First-principles data

Q: What does ωB97M-V/SMD//B3LYP-D4 give for Ga–N bond cleavage in Ga(OH)2(H2O)-NHGa(OH)2(H2O) (GaN cluster model) by HO2⁻ in aqueous solution with the anion's O–O bond left intact (3 further explicit waters, etchant at 1 mol/L, a path on which the metal first binds the new group) (remark: this method missed its lab check; the change with temperature is unreliable; the metal has fewer neighbors than in many solids, so may react far more easily than its film; the metal may hold too few waters; ωB97M-V's barriers on metals are below measured ones; forms with a further bridge, which can be much lower, were left out)?
A: The activation free energy at 80 °C (largest rise from the reactants or any earlier minimum) is 72.0 kJ mol⁻¹ and the log10(k_Eyring/s⁻¹) per bond at 80 °C with 1 mol/L etchant is 2.2.

Q: What does ωB97M-V/SMD//B3LYP-D4 give for the wet chemical oxidation of the Ge-Si bond in SiGe (cluster model GeH2(SiH3)-SiH3) by HO2⁻ in water (1 further explicit water, etchant at 1 mol/L, multistep oxidation) (remark: this method missed its lab check; the change with temperature is unreliable; with so few waters the separated reactants lie too high, so the etchant seems too reactive; ωB97M-V's barriers for Ge and SiGe are far above those from measured etch rates)?
A: The activation free energy at 80 °C (largest rise from the reactants or any earlier minimum) is 42.2 kJ mol⁻¹ and the log10(k_Eyring/s⁻¹) per bond at 80 °C with 1 mol/L etchant is 6.6.

Task: estimate the ωB97M-V/SMD//B3LYP-D4 result for the aqueous cleavage of the Si-N bond of Si(NH2)2-NH in the ring Si(NH2)2NH(SiH2NH)2 (a cluster model of silicon nitride) by HF with H3O⁺ (3 further explicit waters, etchant at 1 mol/L, its parts already together, associative path) (remark: this method missed its lab check; the change with temperature is unreliable; probably overstates the barrier, as another protonated group would leave first; another path, with a much lower barrier, may be taken instead; ωB97M-V's Si-N barriers are far below those from measured etch rates).
Answer: activation free energy at 80 °C (largest rise from the reactants or any earlier minimum) 27.0 kJ mol⁻¹ and log10 of the Eyring rate constant per bond (s⁻¹) at 80 °C and 1 M preassociated etchant 8.9

Task: estimate the ωB97M-V/SMD//B3LYP-D4 result for the aqueous cleavage of the Ge-H bond of Ge(SiH3)3-H (a cluster model of SiGe) by OH⁻ (3 further explicit waters, etchant at 1 mol/L, direct path with no adduct) (remark: this method missed its lab check; the change with temperature is unreliable; ωB97M-V's barriers for Ge and SiGe are far above those from measured etch rates).
Answer: activation free energy at 80 °C (largest rise from the reactants or any earlier minimum) 134.4 kJ mol⁻¹ and log10(k_Eyring/s⁻¹) per bond at 80 °C with 1 mol/L etchant -7.0

Task: estimate the ωB97M-V/SMD//B3LYP-D4 result for H3O⁺-assisted hydrolysis of Si(OH)F2–OSiH3 (a cluster mimicking SiO2) at the Si–O bond in water (3 further explicit waters, etchant at 1 mol/L, associative path) (remark: this method missed its lab check; the change with temperature is unreliable; probably too high, as the hydronium must stay beside the bond).
Answer: activation free energy at 80 °C (largest rise from the reactants or any earlier minimum) 85.5 kJ mol⁻¹, log10(k_Eyring/s⁻¹) per bond at 80 °C with 1 mol/L etchant 0.2, activation free energy at 160 °C (largest rise from the reactants or any earlier minimum) 102.3 kJ mol⁻¹ and log10(k_Eyring/s⁻¹) per bond at 160 °C with 1 mol/L etchant 0.6

Task: estimate the ωB97M-V/SMD//B3LYP-D4 result for F⁻-induced Si–N bond scission in Si(OH)3-NH2 (a cluster representing silicon nitride) in water (2 further explicit waters, etchant at 1 mol/L, associative path) (remark: this method missed its lab check; the change with temperature is unreliable; ωB97M-V's Si-N barriers are far below those from measured etch rates).
Answer: activation free energy at 80 °C (largest rise from the reactants or any earlier minimum) 45.1 kJ mol⁻¹ and log10(k_Eyring/s⁻¹) per bond at 80 °C with 1 mol/L etchant 6.2

Task: estimate the ωB97M-V/SMD//B3LYP-D4 result for the aqueous cleavage of the Ge-O bond of GeCl3-OGeH3 (a cluster model of GeO2) by acid hydrolysis with H3O⁺ (3 further explicit waters, etchant at 1 mol/L, associative path) (remark: this method missed its lab check; the change with temperature is unreliable).
Answer: activation free energy at 80 °C (largest rise from the reactants or any earlier minimum) 78.8 kJ mol⁻¹, log10(k_Eyring/s⁻¹) per bond at 80 °C with 1 mol/L etchant 1.2, activation free energy at 160 °C (largest rise from the reactants or any earlier minimum) 96.3 kJ mol⁻¹ and log10(k_Eyring/s⁻¹) per bond at 160 °C with 1 mol/L etchant 1.3

Task: estimate the ωB97M-V/SMD//B3LYP-D4 result for the aqueous cleavage of the Y-O bond of Y(OH)2(H2O)-OSi(OH)3 (a cluster model of a silicate of Y) by HF (3 further explicit waters, etchant at 1 mol/L, a path on which the metal first binds the new group) (remark: this method missed its lab check; the change with temperature is unreliable; the metal has fewer neighbors than in many solids, so may react far more easily than its film; the metal may hold too few waters; ωB97M-V's barriers on metals are below measured ones; forms with a further bridge, which can be much lower, were left out).
Answer: activation free energy at 80 °C (largest rise from the reactants or any earlier minimum) 47.7 kJ mol⁻¹ and log10(k_Eyring/s⁻¹) per bond at 80 °C with 1 mol/L etchant 5.8

Task: estimate the ωB97M-V/SMD//B3LYP-D4 result for the aqueous oxidation of the Si-Si bond of SiH2(SiH3)-SiH3 (a cluster model of silicon) by H2O2 (3 further explicit waters, etchant at 1 mol/L, multistep oxidation) (remark: this method missed its lab check; the change with temperature is unreliable).
Answer: activation free energy at 80 °C (largest rise from the reactants or any earlier minimum) 145.4 kJ mol⁻¹ and log10(k_Eyring/s⁻¹) per bond at 80 °C with 1 mol/L etchant -8.6

Q: What does ωB97M-V/SMD//B3LYP-D4 give for the aqueous cleavage of the Si-O bond of SiF3-OAs(OH)2 (a cluster model of arsenic-doped oxide) by F⁻ (3 further explicit waters, etchant at 1 mol/L, associative path) (remark: this method missed its lab check; the change with temperature is unreliable)?
A: The activation free energy at 80 °C (largest rise from the reactants or any earlier minimum) is 42.1 kJ mol⁻¹ and the log10(k_Eyring/s⁻¹) per bond at 80 °C with 1 mol/L etchant is 6.6.

Task: estimate the ωB97M-V/SMD//B3LYP-D4 result for the aqueous cleavage of the Si-Si bond of SiF-Si at a corner of a ten-atom cage cut from silicon and capped with H, as on a (111) face (a cluster model of silicon) by water (3 further explicit waters, in pure water, associative path) (remark: this method missed its lab check; the change with temperature is unreliable; a lower path may exist).
Answer: activation free energy at 80 °C (largest rise from the reactants or any earlier minimum) 110.4 kJ mol⁻¹, log10 of the pseudo-first-order Eyring rate constant per bond in s⁻¹ at 80 °C in pure water -3.5, activation free energy at 160 °C (largest rise from the reactants or any earlier minimum) 123.6 kJ mol⁻¹ and log10 of the pseudo-first-order Eyring rate constant per bond in s⁻¹ at 160 °C in pure water -1.9

Q: What does ωB97M-V/SMD//B3LYP-D4 give for the aqueous-phase reaction of HF, aided by H3O⁺, with the silicon nitride model compound SiH(OH)2-NHSiH3 to break the Si–N bond (3 further explicit waters, etchant at 1 mol/L, its parts already together, associative path) (remark: this method missed its lab check; the change with temperature is unreliable; ωB97M-V's Si-N barriers are far below those from measured etch rates)?
A: The activation free energy at 80 °C (largest rise from the reactants or any earlier minimum) is 35.0 kJ mol⁻¹ and the log10 of the Eyring rate constant per bond (s⁻¹) at 80 °C and 1 M preassociated etchant is 7.7.

Q: What does ωB97M-V/SMD//B3LYP-D4 give for the aqueous cleavage of the Si-O bond of Si(CH3)3-OSi(OH)3 (a cluster model of a silylated oxide or low-k film) by HF2⁻ (3 further explicit waters, etchant at 1 mol/L, associative path) (remark: this method missed its lab check; the change with temperature is unreliable)?
A: The activation free energy at 80 °C (largest rise from the reactants or any earlier minimum) is 96.1 kJ mol⁻¹ and the log10(k_Eyring/s⁻¹) per bond at 80 °C with 1 mol/L etchant is -1.4.

Task: estimate the ωB97M-V/SMD//B3LYP-D4 result for the H3PO4-aided aqueous reaction of water with the SiO2 model cluster SiF3-OSiH3 that breaks the Si–O bond (3 further explicit waters, etchant at 1 mol/L, associative path) (remark: this method missed its lab check; the change with temperature is unreliable).
Answer: activation free energy at 80 °C (largest rise from the reactants or any earlier minimum) 57.9 kJ mol⁻¹, log10(k_Eyring/s⁻¹) per bond at 80 °C with 1 mol/L etchant 4.3, activation free energy at 160 °C (largest rise from the reactants or any earlier minimum) 74.1 kJ mol⁻¹ and log10(k_Eyring/s⁻¹) per bond at 160 °C with 1 mol/L etchant 4.0

Task: estimate the ωB97M-V/SMD//B3LYP-D4 result for the aqueous cleavage of the Ge-H bond of Ge(GeH3)3-H (a cluster model of germanium) by HF2⁻ (3 further explicit waters, etchant at 1 mol/L, direct path with no adduct) (remark: this method missed its lab check; the change with temperature is unreliable; ωB97M-V's barriers for Ge and SiGe are far above those from measured etch rates).
Answer: activation free energy at 80 °C (largest rise from the reactants or any earlier minimum) 144.8 kJ mol⁻¹ and log10(k_Eyring/s⁻¹) per bond at 80 °C with 1 mol/L etchant -8.5

Q: What does ωB97M-V/SMD//B3LYP-D4 give for the aqueous cleavage of the Al-O bond of Al(OH)2(H2O)-OSi(OH)3 (a cluster model of a silicate of Al) by HF2⁻ with NH4⁺ (3 further explicit waters, etchant at 1 mol/L, its parts already together, a path on which the metal first binds the new group) (remark: this method missed its lab check; the change with temperature is unreliable; the metal has fewer neighbors than in many solids, so may react far more easily than its film; the metal may hold too few waters; ωB97M-V's barriers on metals are below measured ones; forms with a further bridge, which can be much lower, were left out)?
A: The activation free energy at 80 °C (largest rise from the reactants or any earlier minimum) is 59.5 kJ mol⁻¹ and the log10 of the Eyring rate constant per bond (s⁻¹) at 80 °C and 1 M preassociated etchant is 4.1.

Q: What does ωB97M-V/SMD//B3LYP-D4 give for Si-Sn bond breaking by HF(aq) in SiGeSn modeled as a SiF3-SnH3 cluster (3 further explicit waters, etchant at 1 mol/L, associative path) (remark: this method missed its lab check; the change with temperature is unreliable)?
A: The activation free energy at 80 °C (largest rise from the reactants or any earlier minimum) is 69.7 kJ mol⁻¹ and the log10(k_Eyring/s⁻¹) per bond at 80 °C with 1 mol/L etchant is 2.6.

Q: What does ωB97M-V/SMD//B3LYP-D4 give for the aqueous cleavage of the Si-Si bond of SiH(OH)-SiH2 in the ring SiH(OH)(SiH2)3 (a cluster model of amorphous silicon) by water (3 further explicit waters, in pure water, direct path with no adduct) (remark: this method missed its lab check; the change with temperature is unreliable)?
A: The activation free energy at 80 °C (largest rise from the reactants or any earlier minimum) is 71.6 kJ mol⁻¹, the log10 of the pseudo-first-order Eyring rate constant per bond in s⁻¹ at 80 °C in pure water is 2.3, the activation free energy at 160 °C (largest rise from the reactants or any earlier minimum) is 84.5 kJ mol⁻¹ and the log10 of the pseudo-first-order Eyring rate constant per bond in s⁻¹ at 160 °C in pure water is 2.8.

Q: What does ωB97M-V/SMD//B3LYP-D4 give for Ge–H bond breaking by F⁻ attack on Ge(SiH3)3-H in water (cluster model for SiGe) (3 further explicit waters, etchant at 1 mol/L, direct path with no adduct) (remark: this method missed its lab check; the change with temperature is unreliable; a lower path may exist; ωB97M-V's barriers for Ge and SiGe are far above those from measured etch rates)?
A: The activation free energy at 80 °C (largest rise from the reactants or any earlier minimum) is 192.6 kJ mol⁻¹ and the log10(k_Eyring/s⁻¹) per bond at 80 °C with 1 mol/L etchant is -15.6.

Task: estimate the ωB97M-V/SMD//B3LYP-D4 result for the aqueous cleavage of the Ga-As bond of Ga(OH)2(H2O)-AsH2 (a cluster model of GaAs) by H3PO4 (6 further explicit waters, etchant at 1 mol/L, a path on which the metal first binds the new group) (remark: this method missed its lab check; the change with temperature is unreliable; the metal has fewer neighbors than in many solids, so may react far more easily than its film; the metal may hold too few waters; ωB97M-V's barriers on metals are below measured ones).
Answer: activation free energy at 80 °C (largest rise from the reactants or any earlier minimum) 82.1 kJ mol⁻¹, log10(k_Eyring/s⁻¹) per bond at 80 °C with 1 mol/L etchant 0.7, activation free energy at 160 °C (largest rise from the reactants or any earlier minimum) 83.3 kJ mol⁻¹ and log10(k_Eyring/s⁻¹) per bond at 160 °C with 1 mol/L etchant 2.9

Q: What does ωB97M-V/SMD//B3LYP-D4 give for H3O⁺-assisted cleavage of the Ge–O bond by HF in water for the Ge(OH)3-OGe(OH)3 cluster model of GeO2 (3 further explicit waters, etchant at 1 mol/L, its parts already together, associative path) (remark: this method missed its lab check; the change with temperature is unreliable)?
A: The activation free energy at 80 °C (largest rise from the reactants or any earlier minimum) is 46.2 kJ mol⁻¹ and the log10 of the Eyring rate constant per bond (s⁻¹) at 80 °C and 1 M preassociated etchant is 6.0.

Q: What does ωB97M-V/SMD//B3LYP-D4 give for the aqueous oxidation of the Si-C bond of SiF3-CH3 (a cluster model of a low-k organosilicate) by HO2⁻ (3 further explicit waters, etchant at 1 mol/L, multistep oxidation) (remark: this method missed its lab check; the change with temperature is unreliable; B3LYP-D4 and ωB97M-V disagree, so the saddle may be misplaced; probably too high, as this functional overestimates saddles with a long O-O bond)?
A: The activation free energy at 80 °C (largest rise from the reactants or any earlier minimum, on or off the pathway) is 133.2 kJ mol⁻¹ and the log10(k_Eyring/s⁻¹) per bond at 80 °C with 1 mol/L etchant is -6.8.

Task: estimate the ωB97M-V/SMD//B3LYP-D4 result for the silicon nitride wet-etch step in which water, aided by HF, cleaves the Si-N bond of the model cluster SiF3-N(SiH3)2 in aqueous solution (3 further explicit waters, etchant at 1 mol/L, associative path) (remark: this method missed its lab check; the change with temperature is unreliable; a structure keeps a stray imaginary mode; ωB97M-V's Si-N barriers are far below those from measured etch rates).
Answer: activation free energy at 80 °C (largest rise from the reactants or any earlier minimum) 71.7 kJ mol⁻¹ and log10(k_Eyring/s⁻¹) per bond at 80 °C with 1 mol/L etchant 2.3

Task: estimate the ωB97M-V/SMD//B3LYP-D4 result for water-induced Si–N bond scission in aqueous Si(OH)3-NHSi(CH3)3 (a molecular model of SiCN) (3 further explicit waters, in pure water, associative path) (remark: this method missed its lab check; the change with temperature is unreliable; ωB97M-V's Si-N barriers are far below those from measured etch rates).
Answer: activation free energy at 80 °C (largest rise from the reactants or any earlier minimum) 93.1 kJ mol⁻¹, log10 of the pseudo-first-order Eyring rate constant per bond in s⁻¹ at 80 °C in pure water -0.9, activation free energy at 160 °C (largest rise from the reactants or any earlier minimum) 109.3 kJ mol⁻¹ and log10 of the pseudo-first-order Eyring rate constant per bond in s⁻¹ at 160 °C in pure water -0.2